First-principles data

The C-Mg pair (C_Si–Mg_Si) in β-silicon nitride (charge 0, C1 symmetry, local vibrational mode: the 3rd highest of 4 found about its light atoms, mostly of atoms other than the defect's C, in a phonon gap) was studied in RPBE at r2SCAN's lattice (remark: its lab check passed, but had no case like this; further local modes may be missing), where its ν_harm equals 783 1/cm.
Within HSE06 at r2SCAN's lattice, the Si-Sn pair (Si_Hf–Sn_Hf) in m-hafnium oxide (charge -2, C1 symmetry, local vibrational mode: the 2nd highest of 3) (remark: its lab check passed, but had no case like this; the structure may be metastable in r2SCAN) is found to have a ν_harm of 891 1/cm.
The C-C pair (C_Al–C_O) in corundum (alumina) (charge -3, C1 symmetry, local vibrational mode: the only one, mainly a stretch of C-C) was studied in HSE06 at r2SCAN's lattice (remark: its lab check passed, but had no case like this), where its ν_harm equals 1975 1/cm.
Within RPBE at r2SCAN's lattice, B on Ga's site next to Mg on Ga's site in wurtzite GaN in P63mc (charge -1, C1 symmetry, local vibrational mode: the 2nd highest of 8) (remark: may lie within the host's longitudinal optical band) is found to have a ν_harm of 752 1/cm.
The C-C pair (C_O–C_Si) in low quartz (silica) (charge 0, C1 symmetry, local vibrational mode: the 2nd highest of 3) was studied in r²SCAN (remark: its lab check passed, but had no case like this), where its ν_harm equals 1334 1/cm and its ω_harm (both defect ¹²C → ¹³C) equals 1308 1/cm.
Within r2SCAN+rVV10, the band of the scissor of SiH2 bonded to C and Si (mixed with the antisymmetric deformation of SiH3 bonded to Si; one mode per cell) at the reacting site after the step Si2H6(g) → Si2H5* + H* (at the two atoms of one dimer (bare Si and bare C)) on clean 2×1-reconstructed Si(001) surface (2.4 nm² cell) (remark: the product may have lower forms) is found to have a ν̃_harm of 903 1/cm and a harmonic frequency with H replaced by D of 645 1/cm.
N at an interstitial site in 4H-silicon carbide (4H polytype, charge +1, C1 but nearly Cs symmetry, local vibrational mode: the 2nd highest of 3, mostly of atoms other than the defect's N) was studied in PBEsol at r2SCAN's lattice (remark: may lie within the host's longitudinal optical band), where its ν_harm equals 974 1/cm.
gaseous PbOCl2 (name: dichlorooxolead) was studied in ωB97X-D3(BJ), where its mode 1 harmonic frequency (6 modes sorted low to high) equals 94 1/cm, its mode 2 harmonic frequency (6 modes sorted low to high) equals 107 1/cm, its mode 3 harmonic frequency (6 modes sorted low to high) equals 116 1/cm, its mode 4 harmonic frequency (6 modes sorted low to high) equals 351 1/cm, its mode 5 harmonic frequency (6 modes sorted low to high) equals 365 1/cm and its mode 6 harmonic frequency (6 modes sorted low to high) equals 741 1/cm.
C on O's site next to interstitial H in HfZrO4 in Pc (polar orthorhombic phase, Hf and Zr in alternate (001) planes, charge -1, at a 4-fold site of O, C1 symmetry, local vibrational mode: the 2nd highest of 3, a bend or wag of H across its bond to C) was studied in PBEsol at r2SCAN's lattice, where its ν_harm equals 990 1/cm.
gaseous AsO2I⁻ (doublet, anion of: iododioxoarsenic) was studied in ωB97X-D3(BJ), where its mode 1 harmonic frequency (6 modes sorted low to high) equals 133 1/cm, its mode 2 harmonic frequency (6 modes sorted low to high) equals 141 1/cm, its mode 3 harmonic frequency (6 modes sorted low to high) equals 237 1/cm, its mode 4 harmonic frequency (6 modes sorted low to high) equals 323 1/cm, its mode 5 harmonic frequency (6 modes sorted low to high) equals 901 1/cm and its mode 6 harmonic frequency (6 modes sorted low to high) equals 928 1/cm.
Within r2SCAN+rVV10, the band of the O-H stretch of hydrogen-bonded OH bonded to two Ga (the highest in wavenumber of 4 such; 2 modes per cell) on hydroxylated β-Ga₂O₃(010) surface with 5.8 terminal and 5.8 bridging OH groups per nm² (1.4 nm² cell) (remark: such values missed their lab check in r2SCAN+rVV10; noisy force constants) is found to have an intensity-weighted harmonic frequency ΣI_iω_i/ΣI_i of 3519 1/cm and a harmonic frequency with H replaced by D of 2563 1/cm.
The band of the Ge-Cl stretch of Cl bonded to Ge (mixed with the motion of the slab's own bonds; 9 modes per cell) on (111) face of germanium with one chlorine atom chemisorbed on each outermost atom (1.2 nm² cell) was studied in rev-vdW-DF2, where its intensity-weighted harmonic frequency ΣI_iω_i/ΣI_i equals 414 1/cm.
The N-vacancy pair (N_O–Vac_In) in bixbyite indium oxide (charge +2, C1 symmetry, local vibrational mode: the highest of 3 found about its light atoms) was studied in HSE06 at r2SCAN's lattice (remark: its lab check passed, but had no case like this; the defect has a further local mode, which wasn't calculated), where its ν_harm equals 1417 1/cm.
The band of the umbrella of SiH3 bonded to Si (one mode per cell) at the reacting site after the step Si2H6(g) → Si2H5* + H* (at the two atoms of one dimer (bare Si and bare Si)) on clean Si0.25Ge0.75(001)-2×1 (2.5 nm² cell) was studied in PBEsol (remark: the product may have lower forms), where its ν̃_harm equals 746 1/cm.
The vacancy-H pair (Vac_N–Hᵢ) in hexagonal boron nitride (at the measured lattice, charge 0, Cs symmetry, local vibrational mode: the only one, mainly a stretch of B-H) was studied in HSE06, where its ν_harm equals 2701 1/cm.
Within PBEsol at r2SCAN's lattice, the Hf-N pair (Hf_Al–Nᵢ) in w-aluminum nitride (charge -2, Cs symmetry, local vibrational mode: the 2nd highest of 3, mostly of atoms other than the defect's N) is found to have a harmonic wavenumber for a supercell of 72 lattice sites with single-k-point sampling of 998 1/cm.
Within PBEsol, the band of the scissor of SH2 bonded to Zn (4 modes per cell) on zinc-blende ZnS(110), with one H2S for each top Zn, a third of them split into SH and H (1.2 nm² cell) is found to have an intensity-weighted harmonic frequency ΣI_iω_i/ΣI_i of 1102 1/cm.
gaseous HfFCl⁻ (doublet, anion of: chlorofluorohafnium) was studied in ωB97X-D3(BJ), where its mode 1 harmonic frequency (4 modes sorted low to high) equals 35 1/cm, its mode 2 harmonic frequency (4 modes sorted low to high) equals 40 1/cm, its mode 3 harmonic frequency (4 modes sorted low to high) equals 297 1/cm and its mode 4 harmonic frequency (4 modes sorted low to high) equals 555 1/cm.
The Si-vacancy pair (Si_Ga–Vac_Ga) in IGZO in P2/m (Ga and Zn ordered in rows, charge -2, C1 symmetry, local vibrational mode: the 4th highest of 4, mainly a stretch of O-Si) was studied in r²SCAN (remark: its lab check passed, but had no case like this), where its ν_harm equals 797 1/cm, its harmonic LVM frequency ω with ³⁰Si instead of ²⁸Si as the defect Si atom equals 788 1/cm and its ¹⁸O-labelled mode wavenumber in the harmonic approximation (label replacing one ¹⁶O at 1.68 Å from the Si of the defect) equals 771 1/cm.